| compound | symmetry | method | result |
|---|---|---|---|
| AgAlF5 | Immm, No. 71 | r2SCAN meta-GGA | electron mass (along c) 4.9 m_e; electron mass (along b) 8.1 m_e; electron mass (along a) 23 m_e |
| AlO4Ti2 | I-4, No. 82 | r²SCAN+U | electron mass (in the ab plane) 3.2 m_e; electron mass (along c) 1.4 m_e |
| phosphorus pentoxide | P41212, No. 92 | r2SCAN meta-GGA | electron mass (in the ab plane) 0.55 m_e; electron mass (along c) 0.49 m_e |
| C9H8S3 | P212121, No. 19 | r²SCAN+rVV10 | electron mass (along a) 0.94 m_e; electron mass (along b) 9.1 m_e |